Simulation summary

Rb₂Li₄SbBi (space group Pmm2), neutral Li_Sb, calculated in a cell of 32 atoms / WC (remark: doubtful: the moment doesn't fit the electron count, so bands are partly filled on this k-mesh) / calculated largest energy gap near the Fermi level: 0.298 eV / calculated E_gap (HOMO-LUMO): 0.000 eV
Co₂V₂O₇ (space group C2/m), (0 1 0)-oriented surface, film thickness 12.7 Å / SevenNet-0 (machine-learned potential) / specific surface energy: 0.49 J/m^2
K5F4Cl (space group R-3m), neutral F vacancy (site 1 of 2), 40-atom cell, from the pure elements / PBEsol / formation enthalpy: 6.15 eV
HfNiGe (space group Pnma), (1 0 0)-oriented surface, film thickness 12.9 Å / HSE06 / density of states within about 0.2 eV of the Fermi energy: 0.212 states/eV per atom
GdBi (space group Fm3̄m), (0 0 1)-oriented surface, film thickness 15.7 Å / HSE06 / largest on-site spin moment: 6.909 μB
Y₄NiPd₃Si₂ (space group Cm) / PET-OMat-S (machine-learned potential) / polycrystalline transverse sound velocity: 2.162 km/s / Debye temperature Θ_D from the average sound velocity: 268.1 K
Ge₃Se₄ (space group C2/m) / PBEsol / density of states within about 0.2 eV of the Fermi energy: 0.345 states/eV per atom
TaCoGe (space group F-43m), Ru substituting for Co, 1 in 8 / SevenNet-l3i5 (machine-learned potential) / energy of substitution: -0.23 eV
Y2SSe2 (space group Cmcm), neutral S vacancy, 30-atom cell, from the pure elements / r²SCAN+D3(BJ) / formation enthalpy: 4.92 eV
Cd₇S₄Se₃ (space group R3) / HSE06 / calculated largest energy gap near the Fermi level: 0.713 eV / calculated E_gap (HOMO-LUMO): 0.713 eV
Sr₆AuN (space group C2/m), neutral Srᵢ, 32-atom supercell, elemental reference states / PBEsol / formation enthalpy: 1.31 eV
ZnCrNiO4 (space group Imma), N substituting for O (next to 1 Cr, 2 Ni and 1 Zn), 1 in 16 / HSE06 / energy of substitution: 3.74 eV
Fe₂CoNi (space group R3m), (112̄0)-oriented surface, film thickness 4.9 Å / PBEsol / calculated band-gap energy: 0.00 eV
LaRhNiSnAs (space group P4/nmm), (101) surface, 11.9 Å film / HSE06 / density of states within about 0.2 eV of the Fermi energy: 0.451 states/eV per atom
Hf₂ZrC₃ (space group C2/m), neutral Vac_Zr, 24-atom supercell, elemental reference states / r²SCAN+SOC (remark: doubtful: it includes the strain energy of another functional's geometry) / formation enthalpy: 9.80 eV
TiAu8 (space group I4/mmm) / HSE06 / density of states within about 0.4 eV of the Fermi energy: 0.492 states/eV per atom